{"compound": "SrCoGe3", "space_group": "I4mm", "method": "a learned potential, at 300 K with vibrations, on a structure that the potential relaxed and DFT didn't", "volume at room temperature from a machine-learned potential including vibrational effects [Å3/atom]": 19.00}